monoclinic barium manganese oxide (Ba₂MnO₃) (space group C2/c, no. 15), rubidium-for-barium substitution (site 2 of 2), 1 in 8 by r²SCAN+rVV10 (remark: not the ground state) → net spin magnetisation per cell 19 Bohr magnetons, maximum local spin moment 3.924 Bohr magnetons
monoclinic AuAsTe(010) (space group Cm, no. 8), 10.0 Å film by DFT (PBEsol) → surface energy per unit area 0.82 J m⁻²
indium vanadate-I, hafnium-for-vanadium substitution (site 1 of 2), 1 in 4 by HSE06 hybrid DFT → cell length a 9.951 Å, b-axis lattice constant 10.00 Å, c-axis lattice parameter 7.063 Å, average of the 4 shortest interatomic distances from the doping site 2.002 Å, relative variation of the volume per atom 2.086 %
hexagonal yttrium rhodium silicide (YRh₆Si₄) (space group P6̄m2, no. 187) by optB88-vdW → electronic density of states near the Fermi level (within about 0.4 eV) 0.374 states/eV per atom
NiAu3 (space group P4/mmm), Li substituting for Au (next to 12 Au), 1 in 24 by HSE06 hybrid DFT → ΔE_sub -1.29 eV
orthorhombic intermetallic Ca₂Pd₃(110) (space group Cmce, no. 64), 4.7 Å film by MS-PBEl → vacuum work function 3.45 eV
tetragonal intermetallic MgNi₃ (space group P4̄m2, no. 115), palladium-for-nickel substitution (12-fold site), 11.1% Pd by r2SCAN meta-GGA → electronic density of states near the Fermi level (within about 0.4 eV) 1.056 states/eV per atom
Ir3RhAl6 (space group P3m1), neutral Al vacancy (site 3 of 6), 30-atom cell, from the pure elements by TPSS (remark: doubtful: it includes the strain energy of another functional's geometry) → defect formation energy 3.24 eV
rhombohedral potassium gadolinium sulfide (KGdS₂) (space group R3̄m, no. 166) by PBEsol+U → maximum local spin moment 6.868 Bohr magnetons
Mg2InN (space group R-3m), (11-20) surface, 8.0 Å film by optB88-vdW (remark: doubtful: it includes the strain energy of another functional's geometry) → surface energy per unit area 1.24 J m⁻²
monoclinic PtPdTe₂Se₂(010) (space group P2₁/c, no. 14), 6.5 Å film by HSE06 hybrid DFT → ionization energy 5.62 eV
triclinic iron aluminum silicide (Fe₃Al₂Si₃) (space group P1̄, no. 2), hafnium-for-iron substitution (12-fold site), 1 in 12 by SCAN+rVV10 → calculated energy gap between occupied and unoccupied states 0.071 eV
trigonal InSb₄Te₇ (space group P3̄m1, no. 164), neutral interstitial boron atom, 36-atom cell, from the pure elements by PET-MAD-S 1.6 (machine-learned potential) (remark: doubtful: it includes the strain energy of another functional's geometry) → defect formation energy 2.46 eV
monoclinic titanium molybdenum silicide (Ti₂Mo₃Si₄) (space group P2₁/c, no. 14), (010) facet, 13.2 Å film by r2SCAN meta-GGA → calculated band-gap energy 0.00 eV
triclinic yttrium copper oxide (Y₃CuO₆) (space group P1̄, no. 2) by SevenNet-l3i5 (machine-learned potential) → atomic volume 13.3 Å³ per atom
rhombohedral sodium calcium tin bromide (Na₂CaSnBr₆) (space group R3, no. 146), lithium-for-sodium substitution (site 2 of 2), 1 in 6 by DFT (PBEsol) → calculated largest gap near E_F 3.255 eV, calculated energy gap between occupied and unoccupied states 3.255 eV